formula  case  theory  remark  integrated IR absorption intensity per cell, polarised along the surface normal [km/mol]
bare Mo(110)  band of the antisymmetric C-H stretch of CH3 bonded to C (6 modes per cell) at the reacting site after the step SiH3(NiPr2) → SiH3* + NiPr2*, 1.1 nm² cell  r²SCAN+rVV10  not checked against measurements; the product may have lower forms  17
α-cristobalite SiO2(101) with 4.9 single silanols per nm²  band of the Si-O stretch of OH bonded to Ga and Si (one mode per cell) at the reacting site after the step O-H* + GaMe3 → O-GaMe2* + CH4, 1.6 nm² cell  r²SCAN+rVV10  not checked against measurements; the product may have lower forms  46
amorphous InGaZnO4 with 6.9 OH per nm²  band of the bend of OH bonded to Ga and In (the lower in wavenumber of 2 such; one mode per cell) at the reacting site after the step O-H* + O-Si(SiCl3)Cl2* → (O)2Si(SiCl3)Cl* + HCl (earlier: Si2Cl6 binds at O-H and loses Cl as HCl; SiCl3 = trichlorosilyl), 1.2 nm² cell  r²SCAN+rVV10  not checked against measurements; one small patch, and a learned potential made the glass; the product may have lower forms; less sure, as it couples to atoms that were held  17
otherwise H-passivated Si(001)-(2×1) surface  band of the rock of GeH3 bonded to Ge (4 modes per cell) at the reacting site after the step Ge2H6(g) → GeH3* + GeH3* (at the two atoms of one dimer (bare Ge and bare Ge)), 2.4 nm² cell  rev-vdW-DF2  not checked against measurements; the product may have lower forms  1.3
hydroxylated monoclinic HfO2(-111), with 2.3 terminal OH and 2.3 bridging OH per nm²  band of the bend of OH bonded to two Hf (the 4th highest in wavenumber of 4 such; one mode per cell) at the reacting site after the step O-H* + RuCp2 → O-Ru(C5H5)* + CpH, 1.3 nm² cell  DFT-PBEsol  not checked against measurements; the product may have lower forms  20
β-Si3N4(0001) with 6.0 NH2 and 6.0 NH per nm²  band of the bend of NH bonded to two Si (one mode per cell) at the reacting site before the step N-HfCl3* + N2H4 → N-HfCl2(NHNH2)* + HCl (earlier: HfCl4 binds at N-H and loses Cl as HCl), 1.5 nm² cell  r²SCAN+rVV10  not checked against measurements  5.9